Simulation summary

Formula & Space group & Case & Method & Ionization potential [eV] \\
\hline
tetragonal Cs2TiBrICl4 & I4mm, No. 107 & (100)-oriented surface, t_film = 11.1 Å & DFT (LDA) & 6.31 \\